Relaxed structures from a DFT study of a Si vacancy near the interface of Si4O5N2 on Si(001)

They can include metastable forms and reference structures, such as a clean host or a free molecule. Learned potentials proposed many of the starting structures, and made any amorphous part.

A periodic cell (H12N44O108Si307), relaxed in HSE06:
471
Lattice="11.5491 11.5491 0 -11.5491 11.5491 0 -0.5436 -0.5228 28.8671" pbc="T T T"
O -0.626 7.273 0.164
O -0.629 18.823 0.159
O -11.154 11.342 0.337
O 0.403 11.334 0.338
O -8.241 11.306 0.355
O 3.308 11.3 0.358
Si -1.237 11.403 0.539
Si 10.302 11.406 0.528
Si -2.241 3.821 0.584
O 5.156 6.021 0.623
Si -6.599 11.24 0.64
Si 4.949 11.236 0.645
Si -2.229 15.36 0.595
O 5.158 17.567 0.623
Si 2.203 3.557 0.667
Si -6.966 7.527 0.685
Si 4.581 7.53 0.685
Si 2.198 15.101 0.674
Si -6.364 14.833 0.837
Si 5.181 14.825 0.844
Si -2.062 7.438 1.01
Si -2.067 18.981 1.003
Si 2.284 19.119 1.05
Si 2.284 7.576 1.054
Si -9.699 11.34 1.145
Si 1.853 11.334 1.154
Si 9.564 13.321 1.838
O -5.978 8.066 1.861
O 5.566 8.064 1.866
Si -1.949 13.311 1.868
Si -1.974 9.561 1.996
Si -1.987 21.108 1.98
Si 1.81 5.515 2.056
Si -6.052 13.001 2.142
Si -6.075 16.777 2.062
Si 5.477 16.773 2.061
Si 1.807 17.057 2.054
Si -2.148 5.508 2.241
Si 5.482 12.995 2.155
Si -9.696 13.371 2.244
Si -2.158 17.052 2.237
Si -6.003 9.655 2.307
Si 5.543 9.652 2.313
Si 1.855 13.361 2.26
Si 1.829 9.41 2.417
Si 1.825 20.96 2.401
Si 7.58 13.248 3.286
Si -3.952 13.252 3.279
Si -0.183 1.848 3.417
Si -4.141 5.587 3.43
Si -3.919 9.636 3.408
Si 7.626 9.635 3.409
Si -4.146 17.136 3.433
Si -0.137 17.082 3.446
Si -0.127 5.554 3.46
Si 3.661 5.553 3.536
Si -0.151 13.355 3.483
Si 3.659 17.093 3.531
Si -0.202 20.985 3.53
Si -0.191 9.435 3.559
Si -7.837 13.262 3.642
Si 3.704 13.248 3.666
Si 3.703 9.549 3.771
Si -7.85 9.553 3.755
Si -4.034 7.593 4.72
Si 7.509 7.594 4.722
Si -4.042 15.18 4.748
Si 7.501 15.182 4.748
Si 11.378 11.438 4.782
Si -3.942 11.468 4.835
Si 7.584 11.458 4.847
Si -0.18 19.025 4.823
Si -0.169 3.685 4.868
Si -0.162 7.491 4.862
Si 3.716 7.501 4.909
Si -0.111 11.383 4.887
Si -7.843 15.221 4.931
Si -0.159 15.228 4.885
Si 3.706 15.216 4.937
Si 3.711 19.049 4.889
Si -7.891 11.437 5.063
Si 3.658 11.421 5.096
Si -2.127 19.07 6.142
Si 1.747 3.649 6.239
Si -2.132 3.69 6.17
Si -5.895 7.542 6.196
Si -2.126 7.522 6.155
Si 1.774 7.517 6.249
Si 5.658 7.548 6.214
Si -5.873 11.414 6.23
Si -2.048 11.427 6.218
Si 9.497 11.444 6.188
Si -5.9 15.207 6.226
Si -2.128 15.236 6.177
Si 5.65 15.206 6.231
Si 1.748 19.059 6.197
Si -9.871 11.415 6.254
Si 5.661 11.393 6.268
Si 1.756 15.197 6.259
Si 1.763 11.311 6.409
Si -2.133 5.618 7.549
Si -2.059 9.465 7.53
Si -2.13 17.171 7.545
Si -2.049 21.032 7.491
Si 1.736 21.007 7.536
Si 1.722 1.756 7.616
Si 1.731 5.591 7.582
Si 5.659 9.447 7.622
Si -5.902 9.471 7.56
Si -5.92 13.305 7.602
Si -2.087 13.332 7.587
Si 1.741 13.291 7.643
Si 5.632 13.302 7.61
Si 9.459 13.336 7.575
Si -5.904 17.166 7.566
Si 1.748 17.152 7.59
Si 5.648 17.162 7.563
Si 1.902 9.324 7.781
Si 3.674 5.542 8.877
Si -0.204 5.617 8.931
Si -7.878 9.479 8.87
Si -3.98 9.488 8.919
Si -0.141 9.464 8.935
Si 7.616 9.513 8.886
Si -7.874 13.271 8.915
Si -4.011 13.312 8.95
Si 3.693 13.263 8.941
Si 7.544 13.313 8.949
Si -4.018 17.193 8.949
Si -0.198 17.175 8.927
Si 3.698 17.158 8.926
Si -0.161 21.034 8.9
Si -0.185 1.772 8.961
Si -4.017 5.63 8.955
Si -0.179 13.317 8.974
Si 3.931 9.251 9.258
Si 7.487 7.622 10.245
Si -7.886 15.195 10.25
Si -0.17 -0.164 10.311
Si -4.031 3.687 10.279
Si -0.185 3.688 10.296
Si -7.902 7.583 10.252
Si -4.029 7.583 10.285
Si -0.196 7.567 10.281
Si 3.703 11.35 10.329
Si -7.887 11.361 10.284
Si -4.019 11.394 10.323
Si -0.162 11.379 10.327
Si 7.537 11.4 10.322
Si -4.04 15.245 10.269
Si -0.18 15.244 10.297
Si 3.684 15.202 10.272
Si -0.199 19.139 10.262
Si 5.351 7.899 11.274
Si -2.12 3.649 11.618
Si 1.757 3.654 11.632
Si -2.106 7.604 11.641
Si -5.981 7.681 11.607
Si -2.125 15.209 11.607
Si 1.764 15.207 11.636
Si -5.978 15.287 11.6
Si 5.597 15.258 11.632
Si 1.724 19.112 11.645
Si -2.128 19.179 11.608
Si 1.672 7.534 11.689
Si -9.785 11.378 11.683
Si -5.983 11.414 11.657
Si -2.091 11.402 11.685
Si 1.778 11.376 11.693
Si 9.462 11.407 11.681
Si 5.59 11.462 11.689
Si 5.387 5.87 12.621
Si -2.089 5.615 12.845
Si -6.03 5.718 12.841
Si -2.119 17.19 12.815
Si 1.717 5.58 12.962
Si 5.585 9.549 13.043
Si -2.117 13.328 13.045
Si -5.998 13.353 12.994
Si 5.573 13.36 13.039
Si 1.73 17.144 12.951
Si -2.109 1.772 13.056
Si 1.737 1.757 13.053
Si -9.759 9.464 13.071
Si -5.941 9.548 13.106
Si -2.109 9.501 13.073
Si 1.8 9.456 13.068
Si 9.433 9.506 13.063
Si 1.742 13.307 13.059
Si -4.159 17.42 13.89
Si -4.056 5.791 14.035
Si 3.678 5.717 14.249
Si -0.253 17.012 14.223
Si -0.245 5.439 14.255
Si 3.671 17.236 14.296
Si -0.19 1.72 14.437
Si -0.162 9.425 14.392
Si -4.086 13.322 14.361
Si -0.196 13.27 14.428
Si 7.485 13.301 14.389
Si -7.882 13.381 14.417
Si 3.667 13.381 14.435
Si -0.167 20.979 14.386
Si -7.848 9.469 14.515
Si 3.71 9.476 14.499
Si -4.003 9.645 14.51
Si 7.526 9.636 14.476
Si -4.283 15.499 15.188
Si -4.231 3.884 15.287
Si -0.134 7.371 15.52
Si 7.501 7.555 15.531
Si -0.14 18.926 15.514
Si -4.028 7.562 15.58
Si 3.598 3.846 15.695
Si 3.587 15.377 15.736
Si -0.283 3.62 15.835
Si 3.729 7.49 15.84
Si -11.748 11.324 15.797
Si -0.202 11.328 15.8
Si -7.831 11.465 15.794
Si 3.723 11.461 15.8
Si -0.297 15.188 15.798
Si -7.82 7.481 15.86
Si 7.6 11.547 16.04
Si -3.946 11.57 16.037
Si -2.497 3.877 16.749
Si -2.528 15.458 16.668
Si -2.091 18.642 16.74
Si -2.073 7.092 16.766
Si -5.953 16.029 16.757
Si 5.602 16.007 16.789
Si -5.774 6.808 16.941
Si 5.772 6.822 16.92
Si 1.686 6.89 16.904
Si 1.676 18.439 16.906
Si 1.694 4.389 17.038
Si 1.734 11.749 17.004
Si -9.816 11.753 17.003
H 1.717 13.248 16.994
H -9.84 13.252 16.992
Si 1.673 15.936 17.044
Si -5.993 11.526 17.288
Si 5.56 11.525 17.304
N -2.267 5.443 17.414
N -2.283 16.995 17.388
Si -1.892 11.533 17.466
Si 9.663 11.524 17.461
O -3.303 14.325 17.654
O -3.27 2.771 17.764
O 1.388 7.845 18.214
O -6.198 10.137 18.195
O 5.346 10.132 18.204
O 1.374 19.402 18.21
O -5.526 15.516 18.293
O 6.017 15.509 18.333
N -1.799 7.653 18.401
O 9.447 10.248 18.439
O -2.102 10.251 18.439
N -5.933 12.919 18.387
N 5.628 12.909 18.418
N -1.824 19.202 18.378
O -1.323 1.122 18.526
O 1.985 3.724 18.521
O -5.264 6.984 18.496
O 6.296 7.001 18.471
O -1.342 12.685 18.532
Si -4.67 14.158 18.54
O 1.958 15.271 18.527
Si 6.88 14.159 18.594
Si -1.86 6.031 18.946
Si -1.871 17.578 18.923
Si -9.714 11.516 19.339
Si 1.833 11.512 19.341
Si -2.178 8.958 19.407
O -0.437 17.032 19.443
Si -2.181 20.503 19.4
O -0.43 5.473 19.459
O -8.138 8.689 19.545
Si -7.131 9.964 19.537
Si 4.416 9.96 19.547
O 3.411 8.685 19.56
N -8 11.468 19.592
N 3.545 11.463 19.603
Si 1.805 8.386 19.671
Si 1.806 19.939 19.665
Si -7.025 12.896 19.761
Si 4.522 12.887 19.784
N 1.034 1.506 19.926
Si -4.417 7.078 19.879
N 1.032 13.051 19.925
Si -4.42 18.633 19.864
Si -0.69 1.327 20.026
Si 1.913 3.058 20.004
N -3.76 8.681 20.01
N 7.788 8.685 20.012
N -10.363 10.006 20.03
N 1.18 10.003 20.031
Si -0.691 12.88 20.026
O -4.127 13.85 20.025
Si 1.905 14.605 20.008
N -3.069 5.946 20.127
O 7.386 13.871 20.094
N -3.074 17.496 20.112
N -8.081 14.087 20.554
N 3.462 14.087 20.562
O 1.35 7.122 20.667
O -1.183 9.046 20.738
O 1.351 18.67 20.658
O -1.175 20.586 20.723
Si 0.438 5.724 20.81
O -6.149 9.729 20.798
O 5.4 9.725 20.806
O -3.999 11.252 20.813
O 7.542 11.259 20.831
Si 0.431 17.277 20.797
O -1.412 2.489 20.902
O 1.316 4.316 20.945
H -5.416 6.852 20.927
H 6.124 6.851 20.904
O 10.614 11.546 20.898
O -0.936 11.552 20.9
O -1.396 14.05 20.905
O 1.306 15.866 20.943
Si -4.548 9.753 21.069
Si 7.001 9.755 21.074
Si -0.1 10.202 21.166
Si -4.502 12.753 21.184
Si 7.028 12.75 21.229
Si -0.099 21.745 21.16
N -6.181 12.745 21.297
N 5.348 12.728 21.33
Si -2.536 5.662 21.732
Si -2.54 17.217 21.718
N -0.801 5.893 22.03
N -0.804 17.447 22.019
H -8.631 12.069 22.066
H 2.879 12.084 22.078
Si -7.665 13.17 22.05
Si 3.861 13.171 22.065
O -2.909 4.168 22.215
O -2.909 15.722 22.205
Si -2.306 2.676 22.266
Si -2.301 14.233 22.26
O -3.577 13.239 22.413
O 7.968 13.23 22.45
O -3.468 18.251 22.549
O -3.463 6.699 22.562
O -4.259 9.267 22.599
O 7.292 9.268 22.604
O -11.006 10.361 22.653
O 0.543 10.366 22.658
Si -4.334 7.818 23.322
Si 7.213 7.817 23.319
O -5.918 7.425 23.38
O 5.629 7.426 23.378
O -1.402 2.436 23.575
O -7.582 13.582 23.627
O 3.949 13.589 23.641
O -1.417 13.985 23.581
H 1.255 4.745 23.727
Si -0.596 6.171 23.723
H 1.261 16.3 23.717
Si -0.597 17.72 23.714
O -0.756 7.75 24.091
Si -10.542 10.884 24.146
O -0.755 19.299 24.083
Si 1.004 10.886 24.152
N 0.847 5.459 24.313
H -4.476 15.929 24.348
N 0.844 17.005 24.308
H -4.476 4.381 24.355
O -8.318 8.079 24.351
O 3.228 8.08 24.353
O -9.043 11.497 24.352
O 2.504 11.495 24.364
O -1.915 17.095 24.442
O -1.914 5.545 24.452
O 0.04 0.539 24.604
O 0.036 12.091 24.605
Si -6.839 7.505 24.707
Si 4.708 7.506 24.705
Si -1.067 1.654 24.946
N -3.728 7.754 24.925
Si -7.96 12.588 24.901
Si 3.583 12.589 24.913
N -3.73 19.3 24.921
Si -1.073 13.205 24.95
N 0.883 9.483 25.123
N 0.884 21.03 25.118
N -4.437 4.954 25.184
N -4.436 16.501 25.178
Si -3.169 6.096 25.319
Si -3.168 17.643 25.313
O -6.936 6.024 25.394
O 4.614 6.024 25.391
Si -0.638 8.754 25.364
O -6.644 11.801 25.423
O 4.905 11.809 25.43
Si -0.637 20.302 25.356
Si -9.354 8.489 25.549
O -1.76 9.903 25.483
O 9.787 9.902 25.471
Si 2.195 8.491 25.553
O -2.335 12.456 25.634
O 9.216 12.456 25.623
N -6.177 8.614 25.843
N 5.372 8.615 25.842
O -0.534 2.759 25.987
Si 1.343 5.537 25.966
Si 7.053 8.829 26.047
N 7.268 10.551 26.047
O -0.538 14.309 25.99
Si 1.341 17.084 25.961
Si -4.496 8.829 26.051
N -4.279 10.55 26.051
O -8.496 13.51 26.117
O 3.046 13.506 26.133
Si -5.806 5.143 26.189
O 1.805 7.064 26.218
Si -5.804 16.691 26.182
O 1.804 18.611 26.212
Si -2.65 11.008 26.285
Si 8.899 11.007 26.273
O 2.476 4.464 26.394
O 2.473 16.011 26.394
O -0.644 7.905 26.734
O -8.598 9.355 26.67
O 2.953 9.357 26.673
Si -5.633 11.458 26.663
Si 5.918 11.461 26.667
O -0.645 19.453 26.726
N -6.443 15.224 26.813
N 5.1 15.225 26.819
N -2.672 6.168 26.941
N -2.671 17.714 26.934
N -0.002 5.239 27.007
Si -8.139 14.837 27.015
Si 3.405 14.837 27.023
N -0.001 16.787 27.004
Si -7.105 9.089 27.194
Si 4.447 9.091 27.195
O -5.09 12.839 27.311
O 6.465 12.842 27.316
Si -0.402 3.6 27.354
O -5.24 6.025 27.44
Si -1.082 6.503 27.428
Si -0.4 15.149 27.357
O -5.239 17.57 27.436
Si -1.083 18.052 27.423
O -4.095 8.376 27.563
O 7.455 8.374 27.558
N -6.462 10.53 27.894
N 5.089 10.531 27.898
O -2.327 11.007 27.878
O 9.225 11.005 27.865
Si -5.476 14.292 27.949
Si -3.908 18.341 27.948
Si -3.909 6.795 27.955
Si 6.069 14.294 27.953
O 0.71 2.839 28.231
O 0.71 14.382 28.233
O -1.68 3.569 28.308
O -7.18 7.888 28.254
O 4.374 7.89 28.255
O -1.673 15.124 28.319
O -4.129 3.417 28.529
O -4.116 14.936 28.535
H 1.221 7.286 28.564
H 1.227 18.821 28.557
N -8.361 14.535 28.73
N 3.185 14.533 28.739

A periodic cell (H12N44O108Si307, charge -1, net moment 1 μB), relaxed in HSE06:
471
Lattice="11.5491 11.5491 0 -11.5491 11.5491 0 -0.5436 -0.5228 28.8671" pbc="T T T"
O -0.627 7.272 0.164
O -0.63 18.824 0.159
O -11.156 11.339 0.339
O 0.405 11.332 0.339
O -8.242 11.303 0.355
O 3.307 11.297 0.359
Si -1.235 11.402 0.544
Si 10.301 11.403 0.534
Si -2.241 3.818 0.585
O 5.155 6.019 0.624
Si -6.601 11.239 0.645
Si -2.228 15.357 0.599
O 5.157 17.565 0.624
Si 2.203 3.558 0.674
Si -6.966 7.525 0.685
Si 4.581 7.529 0.687
Si 4.948 11.233 0.651
Si 2.198 15.099 0.679
Si -6.365 14.833 0.841
Si 5.179 14.822 0.848
Si -2.061 7.436 1.014
Si -2.067 18.979 1.007
Si 2.284 7.575 1.06
Si -9.7 11.34 1.149
Si 2.285 19.117 1.055
Si 1.853 11.331 1.159
Si 9.563 13.318 1.841
O -5.972 8.065 1.854
O 5.573 8.064 1.86
Si -1.949 13.308 1.874
Si -1.971 9.559 2.003
Si -1.99 21.105 1.986
Si 1.813 5.513 2.065
Si -6.053 13 2.145
Si -6.077 16.777 2.067
Si 5.477 16.771 2.063
Si 1.807 17.055 2.059
Si -2.144 5.505 2.243
Si 5.48 12.992 2.16
Si -9.696 13.369 2.248
Si -2.159 17.049 2.24
Si 5.542 9.649 2.319
Si -6.001 9.652 2.308
Si 1.855 13.358 2.265
Si 1.83 9.408 2.424
Si 1.824 20.959 2.404
Si 7.579 13.243 3.292
Si -3.953 13.255 3.286
Si -0.184 1.848 3.421
Si -4.139 5.583 3.431
Si -3.919 9.635 3.413
Si 7.623 9.628 3.42
Si -4.147 17.133 3.439
Si -0.126 5.551 3.466
Si 3.662 5.551 3.546
Si -0.15 13.349 3.49
Si -0.137 17.078 3.45
Si 3.661 17.089 3.535
Si -0.203 20.982 3.534
Si -0.189 9.429 3.568
Si -7.836 13.263 3.647
Si 3.703 13.242 3.674
Si -7.849 9.549 3.757
Si 3.704 9.541 3.779
Si -4.032 7.59 4.723
Si 7.499 7.587 4.735
Si 11.379 11.436 4.784
Si -3.941 11.467 4.839
Si -4.054 15.181 4.761
Si 7.502 15.179 4.752
Si -0.182 19.022 4.828
Si -0.162 3.682 4.875
Si -0.153 7.485 4.874
Si 3.716 7.497 4.926
Si -0.106 11.377 4.897
Si 7.58 11.452 4.855
Si -7.841 15.217 4.941
Si -0.161 15.225 4.89
Si 3.706 15.213 4.941
Si 3.711 19.046 4.893
Si -7.889 11.434 5.064
Si 3.658 11.414 5.103
Si -2.129 19.066 6.145
Si -2.129 3.689 6.172
Si -5.894 7.54 6.199
Si -2.124 7.518 6.158
Si 5.655 7.524 6.238
Si -5.872 11.417 6.235
Si -2.046 11.424 6.223
Si 9.498 11.443 6.191
Si -5.906 15.228 6.249
Si -2.132 15.235 6.18
Si 5.651 15.202 6.234
Si 1.747 19.055 6.2
Si 1.749 3.659 6.25
Si 1.776 7.492 6.271
Si -9.87 11.414 6.255
Si 5.659 11.381 6.281
Si 1.756 15.191 6.264
Si 1.767 11.294 6.423
Si -2.054 9.461 7.534
Si -2.048 21.03 7.493
Si 1.738 21.005 7.536
Si 1.726 1.755 7.612
Si -2.125 5.615 7.553
Si 1.789 5.571 7.62
Si 5.565 5.613 7.622
Si 5.653 9.432 7.636
Si -5.9 9.471 7.561
Si -5.926 13.31 7.602
Si -2.089 13.331 7.591
Si 1.743 13.283 7.646
Si 5.632 13.297 7.613
Si 9.461 13.335 7.577
Si 1.745 17.149 7.593
Si -2.144 17.169 7.551
Si 5.649 17.16 7.566
Si 1.917 9.304 7.799
Si -0.185 5.617 8.918
Si -7.875 9.485 8.871
Si -3.977 9.489 8.92
Si -0.134 9.451 8.939
Si 7.617 9.509 8.889
Si -7.876 13.297 8.922
Si 3.694 13.256 8.947
Si -4.046 17.197 8.939
Si -0.204 17.173 8.928
Si 3.697 17.158 8.927
Si -0.159 21.034 8.9
Si -0.18 1.776 8.96
Si -4.013 5.63 8.954
Si -4.016 13.317 8.95
Si -0.178 13.312 8.975
Si 7.546 13.311 8.95
Si 3.643 5.791 9.055
Si 3.946 9.2 9.301
Si 3.654 3.715 10.191
Si -7.898 7.585 10.25
Si 7.484 7.619 10.248
Si -4.028 3.686 10.279
Si -0.177 3.693 10.294
Si -4.019 7.583 10.286
Si -0.17 7.555 10.289
Si 3.709 11.333 10.324
Si -11.716 11.387 10.309
Si -7.886 11.376 10.276
Si -4.017 11.397 10.321
Si -0.155 11.372 10.326
Si 7.537 11.398 10.323
Si -0.182 15.241 10.296
Si 3.685 15.199 10.272
Si -4.047 15.253 10.268
Si -0.197 19.138 10.262
Si 5.339 7.926 11.261
Si -2.114 3.65 11.614
Si 1.776 3.658 11.617
Si 1.775 7.516 11.602
Si -2.09 7.602 11.634
Si -5.976 7.683 11.604
Si -2.13 15.21 11.603
Si 1.763 15.203 11.636
Si -6.003 15.298 11.576
Si 5.599 15.26 11.631
Si 1.728 19.112 11.642
Si -2.128 19.18 11.605
Si -9.781 11.381 11.679
Si -5.983 11.42 11.652
Si -2.086 11.4 11.681
Si 1.787 11.365 11.693
Si 9.465 11.407 11.68
Si 5.592 11.461 11.691
Si 5.375 5.885 12.597
Si -2.087 5.616 12.842
Si -6.028 5.721 12.838
Si -2.122 17.192 12.813
Si 1.718 5.594 12.934
Si 1.73 17.143 12.948
Si 1.74 1.764 13.042
Si 1.81 9.422 13.039
Si 5.605 9.55 13.05
Si -2.116 13.328 13.041
Si -6.001 13.367 12.979
Si 5.576 13.361 13.037
Si -2.106 1.774 13.053
Si -9.756 9.465 13.067
Si -2.101 9.499 13.069
Si 9.437 9.507 13.063
Si -5.937 9.553 13.1
Si 1.744 13.299 13.055
Si -4.171 17.426 13.876
Si -4.053 5.792 14.032
Si -0.234 5.442 14.242
Si 3.673 5.721 14.234
Si -0.255 17.014 14.219
Si 3.672 17.237 14.292
Si -0.185 1.723 14.43
Si -0.145 9.422 14.377
Si -4.09 13.328 14.352
Si -0.195 13.269 14.424
Si 7.488 13.302 14.388
Si -7.881 13.385 14.409
Si 3.669 13.38 14.432
Si -0.163 20.982 14.383
Si -7.844 9.471 14.509
Si 3.714 9.477 14.486
Si -3.997 9.646 14.503
Si 7.534 9.645 14.483
Si -4.282 15.507 15.18
Si -4.227 3.885 15.285
Si -0.129 7.371 15.512
Si 7.502 7.557 15.524
Si -0.139 18.928 15.511
Si -4.025 7.564 15.577
Si 3.6 3.851 15.685
Si 3.59 15.376 15.733
Si -0.278 3.625 15.827
Si 3.731 7.493 15.829
Si -11.747 11.328 15.794
Si -0.199 11.323 15.793
Si -7.829 11.469 15.787
Si 3.725 11.458 15.795
Si -0.296 15.188 15.793
Si -7.818 7.483 15.855
Si -3.945 11.574 16.028
Si 7.607 11.551 16.043
Si -2.491 3.879 16.745
Si -2.527 15.461 16.66
Si -2.091 18.644 16.734
Si -2.067 7.093 16.76
Si -5.952 16.032 16.751
Si 5.604 16.008 16.786
Si -5.771 6.809 16.936
Si 5.772 6.825 16.914
Si 1.692 6.892 16.896
Si 1.678 18.439 16.901
Si 1.698 4.391 17.032
Si -9.813 11.756 16.997
Si 1.736 11.752 16.997
H -9.836 13.255 16.994
H 1.718 13.252 16.997
Si 1.675 15.937 17.038
Si -5.99 11.528 17.281
Si 5.562 11.527 17.299
N -2.264 5.445 17.412
N -2.28 16.996 17.386
Si -1.889 11.534 17.459
Si 9.664 11.529 17.46
O -3.301 14.328 17.65
O -3.267 2.776 17.767
O 1.391 7.843 18.212
O -6.196 10.14 18.194
O 5.349 10.136 18.206
O 1.378 19.4 18.209
O -5.525 15.517 18.29
O 6.018 15.511 18.332
N -1.797 7.655 18.398
O -2.102 10.254 18.437
O 9.454 10.253 18.441
N -5.932 12.92 18.385
N 5.63 12.91 18.418
N -1.824 19.204 18.375
O -1.321 1.125 18.529
O 1.988 3.728 18.52
O -5.264 6.986 18.494
O 6.297 7.005 18.468
O -1.341 12.685 18.531
Si -4.669 14.161 18.533
O 1.959 15.276 18.526
Si 6.882 14.162 18.592
Si -1.859 6.034 18.941
Si -1.87 17.581 18.919
Si -9.713 11.518 19.332
Si 1.834 11.514 19.333
Si -2.177 8.96 19.402
O -0.437 17.035 19.443
Si -2.178 20.505 19.396
O -0.431 5.474 19.46
O -8.136 8.691 19.546
Si -7.129 9.967 19.534
Si 4.418 9.963 19.546
O 3.412 8.687 19.562
N -7.998 11.47 19.592
N 3.546 11.465 19.604
Si 1.807 8.387 19.666
Si 1.808 19.94 19.661
Si -7.023 12.898 19.757
Si 4.523 12.889 19.781
N 1.036 1.508 19.926
Si -4.415 7.08 19.875
N 1.034 13.053 19.923
Si -4.418 18.636 19.858
Si -0.687 1.328 20.027
Si 1.914 3.061 20
N -3.758 8.683 20.008
N 7.791 8.688 20.01
N -10.362 10.007 20.026
N 1.181 10.004 20.027
Si -0.689 12.881 20.023
O -4.125 13.85 20.02
Si 1.907 14.607 20.005
N -3.068 5.949 20.125
O 7.386 13.874 20.094
N -3.072 17.5 20.11
N -8.08 14.088 20.553
N 3.464 14.089 20.561
O 1.35 7.124 20.667
O -1.182 9.048 20.735
O 1.352 18.673 20.658
O -1.173 20.586 20.722
Si 0.439 5.726 20.808
O -6.148 9.731 20.797
O 5.401 9.727 20.806
O -3.996 11.253 20.814
O 7.544 11.261 20.832
Si 0.432 17.279 20.795
O -1.409 2.488 20.907
O 1.318 4.317 20.944
H -5.412 6.855 20.925
H 6.128 6.854 20.901
O 10.618 11.547 20.902
O -0.932 11.554 20.902
O -1.393 14.051 20.906
O 1.308 15.869 20.942
Si -4.547 9.754 21.066
Si 7.002 9.756 21.072
Si -0.098 10.202 21.162
Si -4.5 12.755 21.179
Si 7.028 12.752 21.228
Si -0.095 21.745 21.157
N -6.178 12.748 21.294
N 5.348 12.729 21.33
Si -2.536 5.664 21.728
Si -2.539 17.219 21.714
N -0.8 5.894 22.03
Si -7.664 13.168 22.047
N -0.803 17.449 22.018
H -8.627 12.065 22.064
H 2.878 12.087 22.077
Si 3.861 13.172 22.063
O -2.908 4.169 22.214
O -2.907 15.724 22.202
Si -2.306 2.677 22.267
Si -2.3 14.235 22.259
O -3.577 13.241 22.409
O 7.967 13.232 22.451
O -3.468 18.25 22.549
O -3.462 6.699 22.561
O -4.259 9.266 22.598
O 7.292 9.268 22.602
O -11.001 10.356 22.65
O 0.546 10.362 22.655
Si -4.334 7.818 23.321
Si 7.213 7.817 23.318
O -5.918 7.423 23.381
O 5.629 7.426 23.378
O -1.407 2.438 23.58
O -7.581 13.581 23.625
O 3.95 13.587 23.64
O -1.421 13.989 23.584
H 1.251 4.742 23.727
Si -0.597 6.171 23.723
H 1.269 16.312 23.712
Si -0.598 17.721 23.713
O -0.756 7.75 24.091
Si -10.542 10.882 24.143
Si 1.004 10.885 24.149
O -0.758 19.301 24.08
N 0.846 5.458 24.313
H -4.477 15.931 24.346
N 0.842 17.006 24.308
H -4.476 4.379 24.357
O -8.318 8.076 24.351
O 3.229 8.079 24.353
O -9.044 11.497 24.352
O 2.503 11.496 24.364
O -1.915 17.096 24.443
O -1.915 5.546 24.452
O 0.036 0.535 24.596
O 0.033 12.09 24.597
Si -6.839 7.504 24.708
Si 4.709 7.506 24.706
Si -1.066 1.653 24.947
N -3.729 7.753 24.925
Si -7.96 12.588 24.901
Si 3.583 12.589 24.913
Si -1.073 13.204 24.95
N -3.73 19.301 24.92
N 0.883 9.482 25.122
N 0.884 21.028 25.116
N -4.437 4.952 25.186
N -4.436 16.502 25.177
Si -3.17 6.096 25.32
Si -3.169 17.644 25.314
O -6.935 6.022 25.394
O 4.614 6.023 25.39
Si -0.638 8.753 25.365
O -6.644 11.8 25.423
O 4.904 11.807 25.431
Si -0.638 20.301 25.356
Si -9.355 8.487 25.549
O -1.761 9.902 25.484
O 9.787 9.901 25.473
Si 2.194 8.49 25.552
O -2.334 12.454 25.635
O 9.218 12.455 25.628
N -6.178 8.613 25.843
N 5.371 8.614 25.843
O -0.523 2.753 25.987
Si 1.342 5.535 25.967
Si 7.052 8.829 26.048
N 7.268 10.551 26.049
O -0.533 14.303 25.992
Si 1.34 17.083 25.962
Si -4.497 8.829 26.052
N -4.28 10.55 26.053
O -8.496 13.511 26.116
O 3.047 13.507 26.132
Si -5.806 5.142 26.192
O 1.803 7.063 26.216
Si -5.804 16.69 26.184
O 1.805 18.609 26.213
Si -2.65 11.006 26.289
Si 8.899 11.006 26.277
O 2.476 4.463 26.393
O 2.473 16.01 26.393
O -0.643 7.903 26.733
O -8.599 9.356 26.667
O 2.953 9.357 26.671
Si -5.635 11.457 26.666
Si 5.917 11.46 26.67
O -0.644 19.449 26.723
N -6.443 15.223 26.814
N 5.099 15.225 26.821
N -2.672 6.169 26.941
N -2.672 17.715 26.934
N -0.004 5.236 27.006
Si -8.139 14.837 27.018
Si 3.404 14.836 27.026
N -0.003 16.785 27.003
Si -7.106 9.088 27.196
Si 4.446 9.089 27.197
O -5.093 12.839 27.311
O 6.463 12.842 27.315
Si -0.402 3.597 27.355
O -5.239 6.026 27.44
Si -1.083 6.502 27.429
Si -0.4 15.146 27.359
O -5.238 17.568 27.436
Si -1.083 18.05 27.424
O -4.096 8.375 27.563
O 7.455 8.372 27.558
N -6.464 10.528 27.895
N 5.088 10.529 27.899
O -2.325 11.005 27.881
O 9.224 11.001 27.868
Si -3.908 6.795 27.958
Si -5.477 14.29 27.954
Si 6.066 14.292 27.957
Si -3.908 18.34 27.951
O 0.707 2.842 28.238
O -7.187 7.882 28.249
O 0.71 14.382 28.236
O -1.689 3.559 28.296
O 4.37 7.884 28.251
O -1.675 15.123 28.316
O -4.134 3.417 28.533
O -4.115 14.932 28.536
H 1.222 7.283 28.569
H 1.228 18.814 28.56
N -8.362 14.534 28.731
N 3.183 14.531 28.739
